{"formula": "amorphous Si3N4 slab bearing 4.3 NH2 and 4.3 NH per square nanometer of surface", "case": "band of the N-H stretch of NH bonded to Hf and Si (one mode per cell) at the reacting site after the step N-H* + HfCl4 → N-HfCl3* + HCl, 1.2 nm² supercell", "xc": "GGA-PBEsol", "remark": "not checked against measurements; one small patch, and a learned potential made the glass; the product may have lower forms; rough, from few k-points", "infrared intensity (per cell, summed over both in-plane directions) [km/mol]": 78}
{"formula": "Co substituting for Al at the Σ9 (221)[1-10] symmetric tilt grain boundary in CsCl-type NiAl", "case": "substituting for Al 1.7 Å from the boundary plane, one solute atom per 0.74 nm²", "xc": "r²SCAN", "remark": "not checked against measurements", "segregation energy from a substitutional site in bulk NiAl (negative if bound) [eV]": -0.07}
{"formula": "HfZrO4 (hafnium zirconate)", "sg": "#7", "case": "aluminum at the zirconium position, total magnetization (μB): 2 for q = +1, 1 for q = 0", "xc": "r²SCAN", "remark": "the same atoms are lower as another defect; one charge would lose its carrier to a band", "mass-weighted displacement ΔQ between the charge states (+1/0) [amu^½ Å]": 2.49, "largest displacement of an atom between the charge states (+1/0) [Å]": 0.13}
{"formula": "a-Ga-Zn-O (cation ratio Ga:Zn = 5:1)", "case": "O atom (neighbours Ga at 1.83 Å (which has 5 O), Ga at 1.84 Å (4 O), Zn at 2.11 Å (5 O)), pristine structure from quench run 3, 1 eV line broadening, absolute energy scale set by the measured peak of ZnO", "xc": "r2SCAN with a full core hole", "remark": "not checked against measurements; a learned potential made the glass", "peak cross-section of the O K-edge absorption (the only peak) [Mb]": 1.15}
{"formula": "bare AlN(10-10)", "case": "C atom (bonded to H and 2 C; one of 3 alike) of adsorbed RuCp2 (with a ligand detached from its metal), coverage 1.08 per nm²", "xc": "PBEsol ΔSCF on r2SCAN+rVV10 geometries", "remark": "not checked against measurements; partly dissociated, with a bond stretched by over 18%", "core-level C 1s binding-energy shift (relative to C bonded to H, 2 C and Ru in gaseous RuCp2) [eV]": -0.53}
{"formula": "WH(O)2Cl···SiCl(CH3)3 product complex formed by gas-phase ligand exchange between WO2Cl2 and SiH(CH3)3", "case": "2S+1 = 1", "xc": "PW6B95-D3(BJ)//ωB97X-D3(BJ)", "remark": "not checked against measurements", "enthalpy at 298 K relative to the separated reactants [kJ/mol]": -13.5}
{"formula": "a-In-Ga-O (cation ratio In:Ga = 3:1)", "case": "O atom (neighbours In at 2.07 Å (which has 5 O), In at 2.13 Å (6 O), In at 2.14 Å (5 O)), pristine structure from quench run 8, 1 eV line broadening, absolute energy scale set by the measured peak of ZnO", "xc": "LAK with a full core hole on r2SCAN geometries", "remark": "such values missed their lab check; a learned potential made the glass", "onset of the O K-edge absorption (where the cross-section reaches 0.25 Mb) [eV]": 531.37, "centroid of the O K-edge absorption (over 528 to 548 eV) [eV]": 538.42, "peak energy of the O K-edge absorption (1st of 4 peaks) [eV]": 533.2, "peak energy of the O K-edge absorption (2nd of 4 peaks) [eV]": 536.6, "peak energy of the O K-edge absorption (3rd of 4 peaks) [eV]": 541.1, "peak energy of the O K-edge absorption (4th of 4 peaks) [eV]": 544.3}
{"formula": "a-In-Ga-O (cation ratio In:Ga = 2:1)", "case": "Ga atom (with a share of the trapped electrons; neighbours O at 1.85, 1.88 and 1.90 Å; nearest metal In at 2.62 Å; 2.1 Å from the defect) at an O vacancy holding one H (charge -1; as H on metal; the missing O was bonded to 1 In and 2 Ga; nearest metals In at 1.5 Å, Ga at 2.1 Å, Ga at 2.1 Å, In at 3.2 Å and Ga at 3.4 Å)", "xc": "LAK on r2SCAN geometries", "remark": "such values missed their lab check; a learned potential made the glass; the structure isn't a minimum in HSE06; it may ionize in a larger cell; metals trap two of the electrons, and in HSE06 such forms are almost never as stable as charge +1", "quadrupole coupling C_Q of ⁷¹Ga [MHz]": -12.0, "field-gradient asymmetry η": 0.46}
{"formula": "Cu (copper)", "sg": "#225", "case": "molybdenum atoms randomly occupying copper lattice sites, defect-to-lattice-site ratio 12.0:100, initial spin moments aligned parallel, no thermal displacements, directional average, majority and minority spin channels as parallel resistors", "xc": "LDA + Kubo-Greenwood on PBEsol geometries", "remark": "spin mixing could raise it; relaxed without spin", "residual resistivity [μΩ cm]": 134, "residual resistivity per defect concentration [μΩ cm per % of sites]": 11}
{"formula": "a-InGaZnO (In:Ga:Zn = 5:1:6)", "case": "In atom (bonded to 5 O; 3.42 Å from the defect) at interstitial H (charge +1; as a hydroxyl; nearest metals In at 2.5 Å, In at 2.6 Å, In at 2.7 Å, Ga at 2.7 Å and Zn at 3.0 Å)", "xc": "HSE06 on r2SCAN geometries", "remark": "such values missed their lab check, which had only other elements; a learned potential made the glass", "quadrupole coupling C_Q of ¹¹⁵In [MHz]": -146}
{"formula": "cleavage of the Si–As bond between SiH2(OH) and AsH2 by NH2O⁻ (aq), cluster model of arsenic-doped Si", "case": "3 additional explicit water molecules, 1 M etchant, associative mechanism", "xc": "PBE0-D3(BJ)/SMD//B3LYP-D4", "remark": "this method missed its lab check", "Gibbs energy of the reactant complex relative to the separated reactants (25 °C) [kJ/mol]": -20.0, "Gibbs energy of the first transition state relative to the separated reactants (Si-O forms, 25 °C) [kJ/mol]": 16.4, "Gibbs energy of the first intermediate relative to the separated reactants (adduct, 25 °C) [kJ/mol]": -7.4, "Gibbs energy of the second intermediate relative to the separated reactants (with the bond broken and a new group on the center, 25 °C) [kJ/mol]": -23.4, "Gibbs energy of the third transition state relative to the separated reactants (H transfer, 25 °C) [kJ/mol]": -15.6, "Gibbs energy of the product complex relative to the separated reactants (25 °C) [kJ/mol]": -60.6}
{"formula": "gaseous HfHCl2", "case": "name: dichlorohydridohafnium", "xc": "G0W0@ωB97X-D3(BJ)//ωB97X-D3(BJ)", "remark": "not checked against measurements", "binding energy of occupied level 1 (counted from the highest, with levels of like energy grouped) [eV]": 7.9, "binding energy of occupied level 2 (counted from the highest, with levels of like energy grouped) [eV]": 11.3, "binding energy of occupied level 3 (counted from the highest, with levels of like energy grouped) [eV]": 12.4, "binding energy of occupied level 4 (counted from the highest, with levels of like energy grouped) [eV]": 12.6, "binding energy of occupied level 5 (counted from the highest, with levels of like energy grouped) [eV]": 13.1, "binding energy of occupied level 6 (counted from the highest, with levels of like energy grouped) [eV]": 13.9}